Relaxed structures from a DFT study of these cases:
- TiBr4 adsorbed on a full inhibitor layer of (dimethylamino)trimethylsilane (bound by SiMe3(NMe2) → SiC5H14N* + ½ H2; 1.9 per nm²) on bare Ru(0001)
- the reaction [C5H14NSi]* + TiBr4 → Br* + [C5H14NSi]TiBr3* at a full inhibitor layer of (dimethylamino)trimethylsilane (bound by SiMe3(NMe2) → SiC5H14N* + ½ H2; 1.9 per nm²) on bare Ru(0001)
- the reaction TiBr4 → TiBr4* (between the inhibitors) at a full inhibitor layer of (dimethylamino)trimethylsilane (bound by SiMe3(NMe2) → SiC5H14N* + ½ H2; 1.9 per nm²) on bare Ru(0001)
- the reaction TiBr4 → TiBr3* + Br* at a full inhibitor layer of (dimethylamino)trimethylsilane (bound by SiMe3(NMe2) → SiC5H14N* + ½ H2; 1.9 per nm²) on bare Ru(0001)
- TiBr4 adsorbed on a full inhibitor layer of (dimethylamino)trimethylsilane (bound by SiMe3(NMe2) → SiC5H14N* + ½ H2; 1.9 per nm²), less one molecule per cell, on bare Ru(0001)
- the reaction TiBr4 → TiBr3* + Br* at a full inhibitor layer of (dimethylamino)trimethylsilane (bound by SiMe3(NMe2) → SiC5H14N* + ½ H2; 1.9 per nm²), less one molecule per cell, on bare Ru(0001)

They can include metastable forms and reference structures, such as a clean host or a free molecule. Learned potentials proposed many of the starting structures, and made any amorphous part.

A slab (Br4C15H42N3Ru100Si3Ti), relaxed in r2SCAN+rVV10 with the first 50 atoms held:
168
Lattice="13.485 0 0 -6.7425 11.6784 0 0 0 27.5" pbc="T T F"
Ru 0 1.557 6
Ru 2.697 1.557 6
Ru 5.394 1.557 6
Ru 8.091 1.557 6
Ru 10.788 1.557 6
Ru -1.349 3.893 6
Ru 1.348 3.893 6
Ru 4.045 3.893 6
Ru 6.742 3.893 6
Ru 9.439 3.893 6
Ru -2.697 6.229 6
Ru 0 6.229 6
Ru 2.697 6.229 6
Ru 5.394 6.229 6
Ru 8.091 6.229 6
Ru -4.046 8.564 6
Ru -1.349 8.564 6
Ru 1.348 8.564 6
Ru 4.045 8.564 6
Ru 6.742 8.564 6
Ru -5.394 10.9 6
Ru -2.697 10.9 6
Ru 0 10.9 6
Ru 2.697 10.9 6
Ru 5.394 10.9 6
Ru 1.348 0.779 8.126
Ru 4.045 0.779 8.126
Ru 6.742 0.779 8.126
Ru 9.439 0.779 8.126
Ru 12.136 0.779 8.126
Ru 0 3.114 8.126
Ru 2.697 3.114 8.126
Ru 5.394 3.114 8.126
Ru 8.091 3.114 8.126
Ru 10.788 3.114 8.126
Ru -1.349 5.45 8.126
Ru 1.348 5.45 8.126
Ru 4.045 5.45 8.126
Ru 6.742 5.45 8.126
Ru 9.439 5.45 8.126
Ru -2.697 7.786 8.126
Ru 0 7.786 8.126
Ru 2.697 7.786 8.126
Ru 5.394 7.786 8.126
Ru 8.091 7.786 8.126
Ru -4.046 10.121 8.126
Ru -1.349 10.121 8.126
Ru 1.348 10.121 8.126
Ru 4.045 10.121 8.126
Ru 6.742 10.121 8.126
Ru 0.002 1.569 10.249
Ru 5.388 1.557 10.246
Ru 6.743 3.898 10.243
Ru 5.391 6.227 10.242
Ru 8.085 6.228 10.232
Ru -4.058 8.549 10.225
Ru 4.041 8.565 10.238
Ru 6.743 8.561 10.245
Ru -5.398 10.912 10.247
Ru 5.392 10.903 10.249
Ru 2.69 1.566 10.262
Ru 8.097 1.556 10.252
Ru 10.786 1.558 10.252
Ru -1.341 3.89 10.263
Ru 1.342 3.891 10.267
Ru 4.037 3.904 10.257
Ru 9.446 3.891 10.259
Ru -2.695 6.226 10.263
Ru 0.006 6.226 10.25
Ru 2.695 6.228 10.259
Ru -1.348 8.559 10.252
Ru 1.343 8.573 10.264
Ru -2.687 10.89 10.257
Ru 0.009 10.884 10.28
Ru 2.69 10.892 10.255
Ru 1.348 0.749 12.341
Ru 4.036 0.764 12.276
Ru 6.749 0.797 12.281
Ru 9.487 0.776 12.293
Ru 12.124 0.752 12.279
Ru 2.708 3.138 12.335
Ru 5.403 3.134 12.285
Ru 8.104 3.124 12.31
Ru 10.77 3.132 12.294
Ru 9.461 5.432 12.289
Ru -1.359 5.462 12.291
Ru 1.355 5.486 12.29
Ru 4.057 5.489 12.296
Ru 6.731 5.498 12.278
Ru -2.716 7.769 12.326
Ru 0.001 7.759 12.302
Ru 2.713 7.756 12.293
Ru 5.397 7.781 12.294
Ru -4.06 10.09 12.275
Ru 4.09 10.116 12.278
Ru 6.706 10.12 12.278
Ru -0.022 3.117 12.389
Ru 8.099 7.777 12.366
Ru -1.337 10.15 12.353
Ru 1.391 10.109 12.406
C -4.262 8.478 14.064
H 3.241 3.678 14.2
H -4.135 9.61 14.188
H -3.216 8.076 14.283
Br 6.657 2.492 14.431
C -1.387 10.63 14.448
C 1.464 0.535 14.466
H 8.792 5.142 14.639
H 3.092 11.65 14.581
H 5.332 0.03 14.664
H 11.269 2.961 14.714
N -0.099 3.106 14.672
H -0.083 7.425 14.667
H 2.31 8.109 14.75
N 1.623 10.129 14.688
H 2.446 0.131 14.762
H 12.121 1.406 14.842
H -0.976 5.02 14.807
H 7.146 5.835 14.819
H 3.586 9.345 14.783
H -6.038 11.514 14.836
H 0.794 5.022 14.863
H -2.314 10.222 14.872
H 8.193 0.547 14.985
C -1.338 2.458 15.149
C 2.876 3.201 15.147
C 2.58 9.096 15.143
C 2.17 11.426 15.143
C -0.099 4.485 15.195
H 5.934 7.862 15.205
H 6.368 9.56 15.22
Si 1.334 2.168 15.286
C 8.026 5.479 15.364
Si -0.026 9.847 15.414
H 3.718 2.593 15.493
C -0.243 8 15.593
H -2.896 6.218 15.735
Si 8.351 8.235 15.714
C 6.535 8.606 15.734
H 2.804 4.063 15.818
H 7.766 4.542 15.905
H -1.273 7.806 15.905
H -1.416 2.517 16.243
H 2.613 9.041 16.241
H 2.429 11.391 16.209
H -0.143 4.494 16.294
N 8.557 6.5 16.281
H 0.423 7.588 16.356
C -3.52 6.169 16.634
H 6.169 8.696 16.761
H -4.51 10.339 16.758
H -3.175 9.208 16.925
H 10.019 5.151 17.029
C -4.262 9.295 16.977
C 1.089 1.946 17.14
Br 4.997 5.635 17.125
C 0.02 10.552 17.156
H 0.072 11.643 17.162
H 0.292 1.237 17.373
H -3.157 6.861 17.391
H 2.015 1.537 17.554
H 0.886 2.876 17.678
Ti 7.295 5.6 17.72
H -0.905 10.272 17.67
H 0.85 10.168 17.757
H -4.584 9.082 17.997
Br 7.909 3.375 18.349
Br 7.679 7.045 19.556

A slab (Br4C15H42N3Ru100Si3Ti), relaxed in r2SCAN+rVV10 with the first 50 atoms held:
168
Lattice="13.485 0 0 -6.7425 11.6784 0 0 0 27.5" pbc="T T F"
Ru 0 1.557 6
Ru 2.697 1.557 6
Ru 5.394 1.557 6
Ru 8.091 1.557 6
Ru 10.788 1.557 6
Ru -1.349 3.893 6
Ru 1.348 3.893 6
Ru 4.045 3.893 6
Ru 6.742 3.893 6
Ru 9.439 3.893 6
Ru -2.697 6.229 6
Ru 0 6.229 6
Ru 2.697 6.229 6
Ru 5.394 6.229 6
Ru 8.091 6.229 6
Ru -4.046 8.564 6
Ru -1.349 8.564 6
Ru 1.348 8.564 6
Ru 4.045 8.564 6
Ru 6.742 8.564 6
Ru -5.394 10.9 6
Ru -2.697 10.9 6
Ru 0 10.9 6
Ru 2.697 10.9 6
Ru 5.394 10.9 6
Ru 1.348 0.779 8.126
Ru 4.045 0.779 8.126
Ru 6.742 0.779 8.126
Ru 9.439 0.779 8.126
Ru 12.136 0.779 8.126
Ru 0 3.114 8.126
Ru 2.697 3.114 8.126
Ru 5.394 3.114 8.126
Ru 8.091 3.114 8.126
Ru 10.788 3.114 8.126
Ru -1.349 5.45 8.126
Ru 1.348 5.45 8.126
Ru 4.045 5.45 8.126
Ru 6.742 5.45 8.126
Ru 9.439 5.45 8.126
Ru -2.697 7.786 8.126
Ru 0 7.786 8.126
Ru 2.697 7.786 8.126
Ru 5.394 7.786 8.126
Ru 8.091 7.786 8.126
Ru -4.046 10.121 8.126
Ru -1.349 10.121 8.126
Ru 1.348 10.121 8.126
Ru 4.045 10.121 8.126
Ru 6.742 10.121 8.126
Ru 0.007 1.572 10.25
Ru 2.702 1.565 10.23
Ru 5.39 1.555 10.247
Ru 6.741 3.898 10.241
Ru 0.002 6.225 10.249
Ru 5.392 6.226 10.243
Ru 8.084 6.228 10.235
Ru -4.063 8.553 10.225
Ru 4.042 8.565 10.243
Ru 5.385 10.896 10.247
Ru 8.095 1.552 10.258
Ru 10.781 1.563 10.251
Ru -1.338 3.885 10.267
Ru 1.347 3.887 10.262
Ru 4.034 3.901 10.251
Ru 9.446 3.891 10.256
Ru -2.696 6.224 10.258
Ru 2.698 6.228 10.263
Ru -1.348 8.559 10.255
Ru 1.342 8.569 10.266
Ru 6.74 8.558 10.253
Ru -5.388 10.911 10.251
Ru -2.689 10.889 10.263
Ru 0.007 10.882 10.28
Ru 2.692 10.893 10.253
Ru 1.311 0.768 12.326
Ru 4 0.772 12.282
Ru 6.743 0.794 12.283
Ru 9.473 0.781 12.29
Ru 12.141 0.763 12.304
Ru 2.713 3.116 12.288
Ru 5.374 3.124 12.302
Ru 8.102 3.118 12.308
Ru 10.77 3.13 12.298
Ru 9.466 5.43 12.288
Ru -1.355 5.463 12.29
Ru 1.356 5.467 12.296
Ru 4.043 5.46 12.304
Ru 6.727 5.492 12.28
Ru -2.721 7.769 12.32
Ru -0.002 7.754 12.305
Ru 2.716 7.758 12.293
Ru 5.392 7.771 12.298
Ru -4.046 10.098 12.302
Ru 4.061 10.094 12.275
Ru 6.725 10.128 12.287
Ru 0.018 3.15 12.409
Ru 8.097 7.776 12.365
Ru -1.341 10.148 12.359
Ru 1.392 10.105 12.41
C 0.102 0.295 14.055
C -4.288 8.462 14.085
H 12.463 0.532 14.195
H -4.181 9.599 14.222
H -3.24 8.074 14.304
Br 6.659 2.431 14.412
C -1.397 10.603 14.457
H 6.925 10.951 14.477
H 9.07 5.143 14.598
H 3.118 11.59 14.614
H 5.303 -0.001 14.675
N 0.093 3.15 14.742
H 7.354 5.654 14.706
H -0.192 7.408 14.703
N 1.618 10.099 14.701
H 3.155 2.165 14.83
H 2.269 8.066 14.752
H 3.566 9.277 14.786
H 11.532 2.591 14.933
H 1.964 4.155 14.912
H -1.649 4.329 14.85
H 0.54 5.207 14.893
H -2.32 10.179 14.874
H 8.232 0.52 15.002
H 5.931 7.595 15.12
C 2.557 9.047 15.149
C 2.188 11.382 15.168
Si 0.75 1.543 15.288
C -1.274 3.384 15.259
C 0.936 4.253 15.261
C 8.234 5.371 15.295
H 6.178 9.315 15.33
Si -0.034 9.833 15.427
H 2.984 0.601 15.603
C 2.588 1.623 15.594
C -0.276 7.993 15.631
Si 8.296 8.131 15.707
C 6.452 8.337 15.732
H 8.05 4.394 15.793
H -2.797 6.291 15.944
H -1.294 7.84 16.001
H 2.593 8.987 16.247
H 2.433 11.339 16.237
N 8.593 6.408 16.27
H -1.28 3.439 16.356
H 0.927 4.274 16.361
H 0.414 7.564 16.363
H 2.798 2.074 16.569
Br 5.009 5.15 16.67
C -3.511 6.171 16.766
H 6.079 8.279 16.76
H -4.679 10.258 16.778
H 12.384 0.989 16.9
C -0.022 1.148 16.956
C -4.411 9.222 17.006
H -3.32 9.172 16.998
H 10.059 5.15 17.145
C 0.008 10.553 17.163
H 0.068 11.644 17.158
H 0.424 0.226 17.343
Ti 7.213 5.4 17.532
H -3.281 6.865 17.571
H 0.17 1.927 17.7
H -0.924 10.285 17.669
H 0.829 10.169 17.775
H -4.77 9 18.013
Br 8.003 3.268 18.283
Br 7.236 6.885 19.382

A slab (C15H42N3Ru100Si3), relaxed in r2SCAN+rVV10 with the first 50 atoms held:
163
Lattice="13.485 0 0 -6.7425 11.6784 0 0 0 25" pbc="T T F"
Ru 0 1.557 6
Ru 2.697 1.557 6
Ru 5.394 1.557 6
Ru 8.091 1.557 6
Ru 10.788 1.557 6
Ru -1.349 3.893 6
Ru 1.348 3.893 6
Ru 4.045 3.893 6
Ru 6.742 3.893 6
Ru 9.439 3.893 6
Ru -2.697 6.229 6
Ru 0 6.229 6
Ru 2.697 6.229 6
Ru 5.394 6.229 6
Ru 8.091 6.229 6
Ru -4.046 8.564 6
Ru -1.349 8.564 6
Ru 1.348 8.564 6
Ru 4.045 8.564 6
Ru 6.742 8.564 6
Ru -5.394 10.9 6
Ru -2.697 10.9 6
Ru 0 10.9 6
Ru 2.697 10.9 6
Ru 5.394 10.9 6
Ru 1.348 0.779 8.126
Ru 4.045 0.779 8.126
Ru 6.742 0.779 8.126
Ru 9.439 0.779 8.126
Ru 12.136 0.779 8.126
Ru 0 3.114 8.126
Ru 2.697 3.114 8.126
Ru 5.394 3.114 8.126
Ru 8.091 3.114 8.126
Ru 10.788 3.114 8.126
Ru -1.349 5.45 8.126
Ru 1.348 5.45 8.126
Ru 4.045 5.45 8.126
Ru 6.742 5.45 8.126
Ru 9.439 5.45 8.126
Ru -2.697 7.786 8.126
Ru 0 7.786 8.126
Ru 2.697 7.786 8.126
Ru 5.394 7.786 8.126
Ru 8.091 7.786 8.126
Ru -4.046 10.121 8.126
Ru -1.349 10.121 8.126
Ru 1.348 10.121 8.126
Ru 4.045 10.121 8.126
Ru 6.742 10.121 8.126
Ru 2.697 1.566 10.24
Ru 5.394 1.566 10.246
Ru 8.092 1.559 10.248
Ru 6.741 3.894 10.242
Ru 0.001 6.227 10.249
Ru 5.394 6.229 10.247
Ru 8.088 6.233 10.244
Ru -4.061 8.558 10.226
Ru -1.347 8.557 10.238
Ru 4.043 8.564 10.247
Ru 2.69 10.896 10.249
Ru 5.384 10.896 10.243
Ru 0.008 1.571 10.254
Ru 10.781 1.565 10.252
Ru -1.34 3.89 10.26
Ru 1.351 3.888 10.263
Ru 4.043 3.894 10.256
Ru 9.44 3.889 10.259
Ru -2.696 6.224 10.262
Ru 2.696 6.228 10.257
Ru 1.341 8.571 10.265
Ru 6.741 8.556 10.256
Ru -5.384 10.913 10.256
Ru -2.696 10.889 10.254
Ru 0.007 10.884 10.253
Ru 1.301 0.772 12.338
Ru 4.03 0.78 12.29
Ru 6.714 0.796 12.302
Ru 9.444 0.806 12.287
Ru 12.131 0.754 12.296
Ru 2.724 3.122 12.298
Ru 8.086 3.113 12.292
Ru 10.759 3.12 12.295
Ru 5.387 3.152 12.3
Ru 4.049 5.445 12.306
Ru 6.731 5.445 12.29
Ru 9.443 5.414 12.312
Ru -1.339 5.479 12.29
Ru 1.355 5.474 12.298
Ru -2.709 7.784 12.321
Ru -0.008 7.764 12.297
Ru 2.71 7.767 12.293
Ru 5.386 7.774 12.302
Ru -4.046 10.095 12.322
Ru 4.053 10.089 12.276
Ru 6.727 10.132 12.291
Ru -1.316 10.176 12.332
Ru 0.009 3.149 12.405
Ru 8.1 7.786 12.36
Ru 1.398 10.107 12.41
C -4.226 8.498 14.023
C 0.06 0.257 14.051
C -1.106 11.462 14.071
H 12.411 0.477 14.169
H 6.338 0.705 14.173
H -3.191 8.057 14.239
H -4.081 9.631 14.215
H 4.701 0.183 14.512
H 9.36 5.157 14.508
H 6.877 10.911 14.481
N -0.006 3.129 14.733
N 1.5 10.22 14.722
H 3.324 11.28 14.721
H 8.626 0.638 14.779
H 11.43 2.557 14.844
H -1.758 4.3 14.781
H 3.059 2.084 14.925
H 0.409 5.189 14.924
H -0.742 7.952 14.893
H 3.178 8.958 14.94
H 1.845 4.154 14.958
H 7.662 5.285 15.039
H 6.139 7.054 15.006
H 1.626 8.113 14.972
C 2.317 11.378 15.145
C -1.393 3.355 15.197
H 6.086 8.796 15.195
Si 0.633 1.522 15.3
C 0.809 4.235 15.288
C 2.144 9.016 15.297
Si -0.212 10.38 15.301
C 8.689 5.274 15.408
C 6.519 7.882 15.613
Si 8.38 7.978 15.643
C 2.45 1.613 15.702
C -0.879 8.69 15.689
H 2.814 0.587 15.822
H -1.954 8.78 15.854
H 8.839 4.356 15.993
H -2.363 6.264 16.063
N 9.001 6.445 16.177
H 2.401 11.427 16.239
H -1.445 3.41 16.292
H 0.77 4.238 16.388
H 2.154 9.064 16.396
H 2.609 2.138 16.649
H 6.154 7.761 16.639
H -0.434 8.309 16.613
H -5.158 10.216 16.635
H 12.203 0.949 16.828
C -3.177 6.343 16.8
H 6.856 0.654 16.85
C -0.212 1.136 16.938
C -4.674 9.28 16.926
C -0.198 11.29 16.947
H -3.607 9.488 17.021
H -1.218 11.292 17.344
H 0.236 0.234 17.366
H -3.139 5.449 17.434
H -2.98 7.21 17.431
H -0.081 1.936 17.672
H 0.439 10.809 17.695
H -5.059 9.004 17.911

A slab (Br4C15H42N3Ru100Si3Ti, net moment 1 μB), relaxed in r2SCAN+rVV10 with the first 50 atoms held:
168
Lattice="13.485 0 0 -6.7425 11.6784 0 0 0 27.5" pbc="T T F"
Ru 0 1.557 6
Ru 2.697 1.557 6
Ru 5.394 1.557 6
Ru 8.091 1.557 6
Ru 10.788 1.557 6
Ru -1.349 3.893 6
Ru 1.348 3.893 6
Ru 4.045 3.893 6
Ru 6.742 3.893 6
Ru 9.439 3.893 6
Ru -2.697 6.229 6
Ru 0 6.229 6
Ru 2.697 6.229 6
Ru 5.394 6.229 6
Ru 8.091 6.229 6
Ru -4.046 8.564 6
Ru -1.349 8.564 6
Ru 1.348 8.564 6
Ru 4.045 8.564 6
Ru 6.742 8.564 6
Ru -5.394 10.9 6
Ru -2.697 10.9 6
Ru 0 10.9 6
Ru 2.697 10.9 6
Ru 5.394 10.9 6
Ru 1.348 0.779 8.126
Ru 4.045 0.779 8.126
Ru 6.742 0.779 8.126
Ru 9.439 0.779 8.126
Ru 12.136 0.779 8.126
Ru 0 3.114 8.126
Ru 2.697 3.114 8.126
Ru 5.394 3.114 8.126
Ru 8.091 3.114 8.126
Ru 10.788 3.114 8.126
Ru -1.349 5.45 8.126
Ru 1.348 5.45 8.126
Ru 4.045 5.45 8.126
Ru 6.742 5.45 8.126
Ru 9.439 5.45 8.126
Ru -2.697 7.786 8.126
Ru 0 7.786 8.126
Ru 2.697 7.786 8.126
Ru 5.394 7.786 8.126
Ru 8.091 7.786 8.126
Ru -4.046 10.121 8.126
Ru -1.349 10.121 8.126
Ru 1.348 10.121 8.126
Ru 4.045 10.121 8.126
Ru 6.742 10.121 8.126
Ru 2.702 1.565 10.23
Ru 5.389 1.555 10.247
Ru 4.034 3.901 10.249
Ru 6.741 3.898 10.241
Ru 0.002 6.225 10.25
Ru 5.392 6.226 10.244
Ru 8.084 6.229 10.237
Ru -4.062 8.553 10.224
Ru 4.042 8.565 10.243
Ru 5.385 10.896 10.247
Ru 0.007 1.572 10.25
Ru 8.095 1.553 10.259
Ru 10.781 1.563 10.252
Ru -1.338 3.885 10.267
Ru 1.347 3.887 10.262
Ru 9.447 3.89 10.256
Ru -2.696 6.224 10.26
Ru 2.699 6.228 10.264
Ru -1.348 8.559 10.255
Ru 1.342 8.569 10.266
Ru 6.74 8.557 10.252
Ru -5.387 10.911 10.252
Ru -2.69 10.889 10.264
Ru 0.007 10.881 10.279
Ru 2.692 10.893 10.254
Ru 1.31 0.768 12.327
Ru 4 0.771 12.282
Ru 6.742 0.795 12.282
Ru 9.473 0.78 12.291
Ru 12.143 0.763 12.304
Ru 2.713 3.116 12.287
Ru 5.375 3.123 12.299
Ru 8.101 3.117 12.309
Ru 10.772 3.129 12.298
Ru 9.465 5.43 12.288
Ru -1.354 5.461 12.289
Ru 1.356 5.466 12.296
Ru 4.043 5.459 12.304
Ru 6.727 5.49 12.28
Ru -2.722 7.77 12.32
Ru -0.002 7.755 12.306
Ru 2.717 7.759 12.293
Ru 5.395 7.771 12.297
Ru -4.045 10.095 12.304
Ru 4.062 10.095 12.275
Ru 6.727 10.128 12.287
Ru 0.019 3.15 12.41
Ru 8.097 7.778 12.362
Ru -1.34 10.148 12.359
Ru 1.393 10.106 12.408
C 0.102 0.299 14.055
C -4.29 8.447 14.088
H 12.463 0.535 14.196
H -4.174 9.583 14.223
H -3.244 8.05 14.303
Br 6.658 2.437 14.399
C -1.385 10.593 14.459
H 6.927 10.956 14.481
H 9.177 5.251 14.613
H 3.094 11.631 14.593
N 0.092 3.157 14.736
H 7.429 5.639 14.716
H -0.155 7.402 14.663
H 2.309 8.081 14.737
N 1.627 10.105 14.691
H -1.426 11.667 14.682
H 3.15 2.17 14.82
H 3.588 9.313 14.771
H 11.525 2.608 14.922
H 1.968 4.156 14.915
H -1.645 4.347 14.853
H 0.546 5.213 14.882
H -2.308 10.169 14.876
H 8.2 0.52 15.016
H 5.942 7.577 15.11
C 2.583 9.066 15.134
C 2.176 11.397 15.16
Si 0.748 1.55 15.29
C -1.276 3.395 15.253
C 0.937 4.259 15.254
C 8.319 5.389 15.302
H 6.18 9.306 15.293
Si -0.02 9.819 15.424
H 2.983 0.609 15.599
C 2.587 1.63 15.588
C -0.245 7.975 15.6
Si 8.295 8.127 15.725
C 6.451 8.334 15.714
H 8.181 4.401 15.776
H -1.259 7.803 15.969
H -2.774 6.348 16.088
H 2.622 9.003 16.231
H 2.442 11.349 16.223
H -1.282 3.442 16.349
N 8.598 6.424 16.311
H 0.452 7.542 16.322
H 0.921 4.284 16.353
H 2.804 2.087 16.558
Br 4.969 5.116 16.557
H 6.061 8.288 16.736
H -4.685 10.291 16.73
H 12.379 1.001 16.899
C -3.529 6.208 16.869
C -0.026 1.156 16.955
H -3.335 9.206 17.004
C -4.426 9.261 16.994
H 10.039 5.185 17.244
C 0.025 10.517 17.165
H 0.072 11.608 17.178
H 0.416 0.233 17.341
Ti 7.145 5.433 17.573
H 0.168 1.934 17.699
H -3.351 6.898 17.691
H -0.899 10.23 17.676
H 0.855 10.135 17.766
H -4.8 9.071 18.002
Br 7.966 3.246 18.24
Br 7.148 6.985 19.391

A slab (Br4C10H28N2Ru100Si2Ti), relaxed in r2SCAN+rVV10 with the first 50 atoms held:
147
Lattice="13.485 0 0 -6.7425 11.6784 0 0 0 25" pbc="T T F"
Ru 0 1.557 6
Ru 2.697 1.557 6
Ru 5.394 1.557 6
Ru 8.091 1.557 6
Ru 10.788 1.557 6
Ru -1.349 3.893 6
Ru 1.348 3.893 6
Ru 4.045 3.893 6
Ru 6.742 3.893 6
Ru 9.439 3.893 6
Ru -2.697 6.229 6
Ru 0 6.229 6
Ru 2.697 6.229 6
Ru 5.394 6.229 6
Ru 8.091 6.229 6
Ru -4.046 8.564 6
Ru -1.349 8.564 6
Ru 1.348 8.564 6
Ru 4.045 8.564 6
Ru 6.742 8.564 6
Ru -5.394 10.9 6
Ru -2.697 10.9 6
Ru 0 10.9 6
Ru 2.697 10.9 6
Ru 5.394 10.9 6
Ru 1.348 0.779 8.126
Ru 4.045 0.779 8.126
Ru 6.742 0.779 8.126
Ru 9.439 0.779 8.126
Ru 12.136 0.779 8.126
Ru 0 3.114 8.126
Ru 2.697 3.114 8.126
Ru 5.394 3.114 8.126
Ru 8.091 3.114 8.126
Ru 10.788 3.114 8.126
Ru -1.349 5.45 8.126
Ru 1.348 5.45 8.126
Ru 4.045 5.45 8.126
Ru 6.742 5.45 8.126
Ru 9.439 5.45 8.126
Ru -2.697 7.786 8.126
Ru 0 7.786 8.126
Ru 2.697 7.786 8.126
Ru 5.394 7.786 8.126
Ru 8.091 7.786 8.126
Ru -4.046 10.121 8.126
Ru -1.349 10.121 8.126
Ru 1.348 10.121 8.126
Ru 4.045 10.121 8.126
Ru 6.742 10.121 8.126
Ru 5.385 1.566 10.245
Ru 8.103 1.555 10.246
Ru -1.347 3.892 10.247
Ru 6.742 3.877 10.196
Ru 0 6.228 10.248
Ru -4.035 8.561 10.219
Ru -1.349 8.561 10.226
Ru 4.039 8.575 10.248
Ru 0.006 1.567 10.257
Ru 2.682 1.563 10.265
Ru 10.788 1.559 10.259
Ru 1.34 3.891 10.259
Ru 4.048 3.898 10.261
Ru 9.437 3.899 10.289
Ru -2.706 6.227 10.272
Ru 2.696 6.232 10.252
Ru 5.404 6.239 10.261
Ru 8.089 6.223 10.273
Ru 1.347 8.573 10.26
Ru 6.727 8.553 10.265
Ru -5.392 10.91 10.25
Ru -2.696 10.894 10.257
Ru 0.011 10.884 10.253
Ru 2.692 10.894 10.264
Ru 5.393 10.9 10.262
Ru 4.057 0.767 12.288
Ru 6.726 0.769 12.27
Ru 9.475 0.788 12.292
Ru 12.112 0.763 12.285
Ru 2.708 3.14 12.316
Ru 5.395 3.13 12.294
Ru 8.103 3.084 12.317
Ru 10.78 3.095 12.289
Ru 6.705 5.405 12.347
Ru -1.332 5.483 12.279
Ru 1.355 5.492 12.283
Ru 4.011 5.471 12.28
Ru -2.639 7.799 12.287
Ru -0.01 7.773 12.277
Ru 2.678 7.775 12.285
Ru 8.093 7.833 12.34
Ru -4.037 10.095 12.291
Ru 4.058 10.139 12.292
Ru 6.718 10.138 12.297
Ru -1.346 10.165 12.329
Ru 1.34 0.777 12.355
Ru -0.021 3.144 12.39
Ru 9.503 5.442 12.385
Ru 5.346 7.79 12.388
Ru 1.371 10.106 12.417
C -1.212 11.507 14.03
H 6.31 0.668 14.165
H 3.171 3.748 14.276
Ti 7.472 6.527 14.273
H 4.61 0.288 14.461
C 1.341 0.695 14.495
Br 6.661 3.812 14.522
Br -5.14 9.114 14.571
H 11.243 3.144 14.653
N -0.119 3.259 14.669
H -0.942 5.211 14.742
N 1.308 10.198 14.733
H 0.503 0.067 14.818
H 2.253 0.182 14.828
H 8.448 0.616 14.842
H 0.83 5.152 14.819
H -0.923 7.906 14.814
H 3.136 11.247 14.841
H 12.072 1.59 14.902
Br 9.71 5.642 15.041
Br 5.222 7.37 15.05
H 1.432 8.087 14.957
H 2.977 8.946 15.004
C -1.384 2.657 15.141
C -0.087 4.654 15.148
C 2.849 3.302 15.245
C 2.111 11.348 15.215
Si 1.275 2.308 15.341
C 1.932 8.988 15.315
Si -0.428 10.335 15.266
H 3.677 2.661 15.563
H -2.259 8.743 15.579
C -1.167 8.653 15.575
H 2.816 4.161 15.922
H -1.504 2.792 16.224
H -0.152 4.697 16.245
H 2.139 11.377 16.312
H 1.901 9.017 16.414
H -0.858 8.278 16.556
H 6.593 0.564 16.883
C -0.466 11.199 16.934
C 0.96 2.094 17.185
H -1.497 11.183 17.3
H 0.133 1.412 17.391
H 1.857 1.655 17.633
H 0.768 3.033 17.71
H 0.147 10.69 17.684
